Calculated properties

* Ga vacancy with added 2 H near the interface of pseudomorphic Al0.25Ga0.75N on GaN(0001), 4.2 Å into the Al0.25Ga0.75N from interface 1, the Ga face, (0001), of GaN against Al0.25Ga0.75N: HSE06 (remark: one site in one model; not checked against measurements) passivation reaction energy relative to H2 molecules, with the Fermi level at GaN midgap (negative if exothermic) -5.25 eV
* O on C's site with added H near the interface of SiO2 on the polar faces of 4H-SiC, 4.2 Å into the 4H-SiC from interface 1, the Si face, (0001), of 4H-SiC against SiO2: r²SCAN (remark: one site in one model; not checked against measurements) passivation reaction energy E_r w.r.t. H2 molecules, with the Fermi energy at the centre of the 4H-SiC band gap (negative values exothermic) 0.03 eV
* an O dangling bond (backed by one Si) with added H near the interface of SiO2 on Si0.5Ge0.5(001) strained to Si, 5.5 Å into the amorphous SiO2 from interface 1: r²SCAN (remark: one site in one model; a lower structure may be missing; the same calculation in HSE06 missed its lab check) passivation reaction energy relative to H2 molecules, with the Fermi level at Si0.5Ge0.5 midgap (negative if exothermic) -1.93 eV
* V_O + 2H defect close to the HfO2/Si(001) interface, 6.5 Å into the amorphous HfO2 from interface 1, the upper (001) face of Si against HfO2: HSE06 (remark: one site in one model; a lower structure may be missing; not checked against measurements) passivation energy relative to H2 molecules (negative if exothermic) with the Fermi level at Si midgap -0.95 eV
* tungsten on gallium's site with extra hydrogen near the interface of amorphous SiO2 on amorphous InGaZnO4, model 2, 1.8 Å into the amorphous InGaZnO4 from interface 1: r²SCAN (remark: one site in one model; includes a wider rearrangement of the stack; an unsure charge correction; the passivant doesn't stay bonded at the defect; not checked against measurements) passivation reaction energy at the midgap Fermi level of amorphous InGaZnO4, chemical potential set by H2 molecules (negative if exothermic) -1.08 eV